Calculated properties

## spinel cadmium aluminate, under uniaxial strain of +1.6% in the [001] direction
DFT-PBEsol results
calculated lowest direct band-gap energy E_dir: 2.718 eV